First-principles data

Y3Ir (Pnma, orthorhombic), (100) surface, 10.7 Å thin film | LDA | mean density of states in a window of roughly ±0.2 eV centred on EF 1.371 states/eV per atom
In7P5Sb2 (Cm, monoclinic), point defect Ga_In (site 6 of 7), site fraction 1/21 | HISS | calculated largest gap near EF 0.384 eV | calculated energy gap between occupied and unoccupied states 0.384 eV
TiGaAl (I41/amd), Mn substituting for Ti, 1 in 8 | r2SCAN | mean density of states in a window of roughly ±0.4 eV centred on EF 0.401 states/eV per atom | spin polarization P close to the Fermi level 0.02 % | total spin magnetic moment of the cell 3.358 μB | maximum site-projected spin moment 3.550 μB
CsAsH (C2/m, monoclinic), (010) surface, 14.1 Å thin film | HSE06 | calculated band gap 0.74 eV